First-principles data

ωB97M-V//r2SCAN+rVV10 run on amorphous HfO2 with 6.7 F/nm², etch step *HfF4 + HCl(g) → *HfF4-Cl + H (on 1 O) (HCl splitting its H-Cl bond), site with one Hf atom initially bonded to three O (1.96, 2.03, 2.03 Å) and four F (2.16, 2.18, 2.25, 2.43 Å), 1.19 nm² surface cell (remark: not checked against measurements; a barrierless path may exist; a higher saddle may lie on the way; one patch of a glass that a learned potential made; one site of one small amorphous model; the saddle covers only a later part of the step; the saddle may be that of another motion; the surface is metastable, as it has a lower form) finished: activation energy from the initial state = 0.50 eV, transition state energy with respect to the separated reactants = -0.58 eV
rev-vdW-DF2 run on the reaction CH2CH* + O* → C2H2* + OH* on Rh(211) (remark: not checked against measurements) finished: reaction energy with each species adsorbed separately = -0.60 eV
transition-state theory on r2SCAN+rVV10 run on bare Cu(111), bis(ethylcyclopentadienyl)ruthenium adsorbed on a full inhibitor layer of 3-hexyne (bound by hexyne → C6H9* + ½ H2; 2.7 per nm²), less one molecule per cell,, 1.48 nm² cell (remark: not checked against measurements; with estimated vibrations) finished: Arrhenius desorption activation energy of the intact molecule at 250 °C = 0.93 eV, log10 of the attempt frequency for molecular desorption in s⁻¹ at 250 °C = 18.2, log10 of the molecular desorption rate constant in s⁻¹ at 150 °C = 7.2, log10 of the molecular desorption rate constant in s⁻¹ at 250 °C = 9.3, log10 of the molecular desorption rate constant in s⁻¹ at 350 °C = 10.7
scalar-relativistic PBE0 run on isolated neutral Be–Ga diatomic system, head-on impact, CM-frame energies, lowest electronic state obtained (remark: not checked against measurements) finished: classical turning point at 1 eV = 1.753 Å, classical turning point at 3 eV = 1.537 Å, classical turning point at 10 eV = 1.256 Å, classical turning point at 30 eV = 0.965 Å, classical turning point at 100 eV = 0.692 Å, classical turning point at 300 eV = 0.4921 Å
DLPNO-CCSD(T)/CBS//B3LYP-D4 plus ωB97M-V/SMD solvation with no outer waters run on formation of [SiF4(OH)2]²⁻ from [SiF3(OH)3]²⁻ and HF in aqueous solution with release of H2O (remark: not checked against measurements, and ωB97M-V/SMD's mean absolute error on binding constants is 8.1 log units) finished: logarithm of the equilibrium constant (log_10 K) at 25 °C = 12.1
detailed balance with unit sticking on RPBE//rev-vdW-DF2 run on MoOI3 adsorbed on Si-terminated tetragonal MoSi2(112) (remark: the same calculation in rev-vdW-DF2 missed its lab check on binding energies; some starts fell apart, so it may be short-lived) finished: log10 of the desorption rate constant in s⁻¹ at 200 °C = -3.1, log10 of the desorption rate constant in s⁻¹ at 300 °C = 0.8, log10 of the desorption rate constant in s⁻¹ at 400 °C = 3.5
DLPNO-CCSD(T)/CBS//B3LYP-D4 plus ωB97M-V/SMD solvation run on H3PO4-assisted Si(NH2)3-NH2 + H2O reaction (aqueous Si–N cleavage, silicon nitride cluster model), extra explicit waters: 3, etchant: 1 M, mechanism: associative (remark: this method missed its lab check; ωB97M-V's Si-N barriers are far below those from measured etch rates) finished: ΔG‡ at 25 °C (maximum rise in G from the reactants or any prior minimum) = 44.3 kJ mol⁻¹, log₁₀(k_TST/s⁻¹) per bond (25 °C, [etchant] = 1 M) = 5.0
ωB97M-V/SMD//B3LYP-D4 run on aqueous reaction of water with the V2O5 model cluster VO(OH)2-OVO(OH)2 that breaks the V–O bond, pure-water hydrolysis, 3 explicit water molecules added (remark: this method missed its lab check; the metal has fewer neighbors than in many solids, so may react far more easily than its film; the metal may hold too few waters; ωB97M-V's barriers on metals are below measured ones; forms with a further bridge, which can be much lower, were left out) finished: ΔG‡ at 25 °C (maximum rise in G from the reactants or any prior minimum) = 67.3 kJ mol⁻¹, per-bond log10 TST rate (rate in s⁻¹) in water alone at T = 25 °C = 1.0
r2SCAN on HSE06 geometries run on alpha-quartz O2Si (P3_221), Mg substituting for Si neighboring an O vacancy, charge -1, spin 1/2, about C1 symmetry, nucleus: O with 2 Si at 1.62 Å, 1.62 Å from the atom with the most spin finished: electric quadrupole interaction constant eQV_zz/h of O-17 = -5.39 MHz, atomic spin population (Voronoi partitioning) = 0.049 electrons
r2SCAN + harmonic transition-state theory run on Si DB (back bonds: 2 Ge, 1 O) near the HfO2/SiO2/Si0.75Ge0.25(001) interface (Si0.75Ge0.25 pseudomorphic to Si), 0.4 Å into the Si0.75Ge0.25 from interface 4, the lower (001) face of Si0.75Ge0.25 against SiO2, total charge 0, reaction: among the atoms of Si• + H2S, a step that breaks Hf-S and forms Si-S and Hf-H (remark: one path at one site in one model; a more direct path may be much lower; only H's modes are counted, with one too many at the saddle; no tunnelling; not checked against measurements) finished: forward kinetic isotope effect, kH/kD, at 125 °C = 1.6, forward kinetic isotope effect, kH/kD, at 400 °C = 1.3, hydrogen/deuterium rate ratio of the back reaction at 125 °C = 0.7, hydrogen/deuterium rate ratio of the back reaction at 400 °C = 0.8
PBEsol (partly with r2SCAN force constants) + T-matrix run on 3C-CSi (F-43m), Be substituting for C, charge q = 0, 2S = 2 (remark: not checked against measurements; leaves out scattering by the defect's spin or reorientation; from a small supercell, whose images affect the defect strongly) finished: phonon frequency at the scattering resonance = 3.6 THz
ωB97M-V//PBE0-D3(BJ) run on gas-phase reaction YCp2(OtBu) → YCp2 + OtBu (remark: not checked against measurements) finished: BDE_298 = 494.9 kJ mol⁻¹, ΔG (298 K, 1 bar) = 443 kJ mol⁻¹, ΔG (500 K, 1 bar) = 404 kJ mol⁻¹, ΔG (700 K, 1 bar) = 366 kJ mol⁻¹
r2SCAN-D4//ωB97X-D3(BJ) run on gas-phase dissociative ionization e⁻ + InH(NEtMe) → InH + NEtMe⁺ (rearranged) + 2 e⁻ (remark: not checked against measurements) finished: thermochemical threshold Eth(0 K) = 6.47 eV
ωB97M-V without VV10//ωB97X-D3(BJ) run on gaseous TaF5(NH3), name: amminepentafluorotantalum (remark: not checked against measurements) finished: mean static electronic polarisability = 7.76 Å^3
HSE06 on r2SCAN geometries run on amorphous phase of In-Ga-Zn-O with 2:1:1 cation stoichiometry, O atom (bonded to 2 In and 1 Ga; 2.68 Å from the defect) at an O vacancy (charge 0; the missing O was bonded to 1 In, 1 Ga and 2 Zn; nearest metals In at 1.5 Å, Ga at 1.8 Å, Zn at 1.8 Å, Zn at 2.8 Å and Ga at 3.7 Å) (remark: such values missed their lab check; a learned potential made the glass) finished: C_Q (e²qQ/h) of ¹⁷O = 4.32 MHz
r2SCAN run on an O vacancy near the interface of amorphous Al2O3 on amorphous InGa3Zn2O8, 5.0 Å into the amorphous InGa3Zn2O8 from interface 2, at a site bonded to 2 Ga + 2 Zn (remark: one site in one model; not converged with the cell's size; a lower structure may be missing; the same calculation in HSE06 missed its lab check) finished: U_eff (q = +1) = -0.71 eV
PBE0-D3(BJ)//ωB97X-D3(BJ) run on gas-phase dissociative ionization e⁻ + BCl3(thf) → BCl2(thf) + Cl⁺ + 2 e⁻, thf: tetrahydrofuran (remark: not checked against measurements) finished: thermochemical threshold Eth(0 K) = 17.87 eV
scalar-relativistic PBE0 run on an isolated pair of neutral Si and Ta atoms, lowest electronic state found, head-on collision, by centre-of-mass energy (remark: not checked against measurements) finished: classical turning point at 300 eV = 0.792 Å, classical turning point at 1000 eV = 0.560 Å, classical turning point at 3000 eV = 0.3913 Å
DD-PBE0 on HSE06 geometries run on diamond cubic Si (Fd-3m), substitutional B neighboring a Fe interstitial defect, charge 0, spin 3/2, about C3v symmetry, nucleus: Si with 1 B at 2.07 Å and 3 Si at 2.39 Å, 4.33 Å from the atom with the most spin finished: atomic spin population (Voronoi partitioning) = 0.021 electrons
scalar-relativistic ωB97M-V run on isolated neutral Hf–Re diatomic system, head-on impact, CM-frame energies, lowest electronic state obtained (remark: not checked against measurements; lacks spin-orbit coupling, which matters here) finished: classical turning point at 1 eV = 1.820 Å, classical turning point at 3 eV = 1.738 Å, classical turning point at 10 eV = 1.586 Å, classical turning point at 30 eV = 1.408 Å, classical turning point at 100 eV = 1.185 Å
ωB97X-D3(BJ) run on gaseous CH2FCF2⁻, singlet, in loosely held pieces, anion of: 1,1,2-trifluoroethyl radical finished: C-F distance (min.) = 1.338 Å, R_C–C = 1.309 Å, C-H distance (min.) = 1.086 Å
LAK on r2SCAN geometries run on amorphous InGaZnO4 (a-InGaZnO4), In atom (with a share of the trapped electrons; neighbours O at 2.11, 2.12, 2.19 and 2.36 Å; nearest metal In at 3.07 Å; 1.75 Å from the defect) at an O vacancy (charge 0; the missing O was bonded to 3 In and 1 Ga; nearest metals In at 1.8 Å, In at 2.0 Å, In at 2.2 Å, Ga at 2.4 Å and Ga at 3.3 Å) (remark: such values missed their lab check, which had only other elements; a learned potential made the glass) finished: ¹¹⁵In quadrupolar coupling constant C_Q = -135 MHz, electric field gradient asymmetry parameter = 0.41
a collision-limit estimate on CCSD(T)//PBE0-D3(BJ) run on gas-phase reaction [InMe2F]2 → 2 InMe2F (remark: not checked against measurements) finished: common logarithm of an upper bound on the high-pressure-limit rate constant in s⁻¹ at 200 °C = -2.9, common logarithm of an upper bound on the high-pressure-limit rate constant in s⁻¹ at 300 °C = 0.8, common logarithm of an upper bound on the high-pressure-limit rate constant in s⁻¹ at 400 °C = 3.5
rev-vdW-DF2 run on the reaction W(OH)* → WO* + H* on W(110) (remark: this method missed its lab check) finished: forward activation barrier from the adsorbed reactant = 0.91 eV
r2SCAN-D4//ωB97X-D3(BJ) run on gas-phase reaction Hf(CH3)2Cp2 + Si(NH2)4 → Hf(NHSi(NH2)3)(CH3)Cp2 + CH4, second reactant: a molecular model of an amino group; surface modeled: silicon nitride (remark: not checked against measurements) finished: H(products) − H(reactants) at 298 K = -116.7 kJ mol⁻¹
LDA run on Pca2₁ Hf0.5Zr0.5O2 with 6.25% Ge on the cation sites, lattice-matched to the polar phase's (111) plane under -1% biaxial strain, own minimum-energy orientation, cation disorder from a single Hf15Zr15Ge2O64 SQS (remark: not checked against measurements) finished: energy difference from the polar Pca2_1 film, E − E_film(Pca2_1) = 0.0 meV per formula unit
PBEsol run on LiNbO3 (R3c), LiNbO3-type structure, in shear on (0001) along [-1100], other stresses relaxed (remark: not checked against measurements) finished: engineering shear strain at peak shear stress = 17.5 %
HSE06 (relaxed in HSE06) run on fluorine-on-oxygen substitutional defect in amorphous indium-gallium-zinc oxide (In:Ga:Zn molar ratio of 3:1:1), in place of an O atom that had three In neighbors at 2.03, 2.06 and 2.09 Å, Fermi level at the bottom of the conduction band, with 1/2 F2 and 1/2 O2 as references (remark: a learned potential made the glass; not checked against measurements; one site in one model; includes a lasting rearrangement of the glass) finished: E_form, charge state -1 = 0.90 eV
BEEF-vdW on rescaled rev-vdW-DF2 geometries run on one P dopant at a first-layer Mo lattice site of the Mo(100) slab (remark: the same calculation in rev-vdW-DF2 missed its lab check on pure metals; metastable, as the impurity lies lower away from the site) finished: formation energy of substitutional P at the Mo site relative to PH3(g) − 3/2 H2(g) and Mo(s) = -2.24 eV, segregation energy relative to the equivalent site 4.6 Å below the surface (negative if this site is favored) = -2.55 eV
r2SCAN-D4//ωB97X-D3(BJ) run on gas-phase dissociative attachment (e + HfF3(NH3) → NH3 + HfF3⁻) (remark: not checked against measurements) finished: thermochemical threshold Eth(0 K) = -0.11 eV
ωB97X-D3(BJ) run on gaseous AlBr3(py)⁺, doublet, cation of: tribromo(pyridine)aluminium finished: q_Hirshfeld(Al) = 0.42 e, lowest Br Hirshfeld atomic charge = -0.10 e, most positive bromine Hirshfeld atomic charge = 0.09 e, Hirshfeld charge on the pyridine ligand = 0.49 e, Hirshfeld ρs(Al) = 0.01, lowest Hirshfeld spin population on a single Br atom = 0.00
PBE0-D3(BJ)//ωB97X-D3(BJ) run on intermediate minimum on the potential energy surface for the gas-phase ligand exchange TiF4 + AlCl3 → TiClF3 + AlCl2F, singlet, both breaking and forming bonds present (remark: not checked against measurements) finished: 298 K enthalpy referenced to the isolated reactants = -73.8 kJ mol⁻¹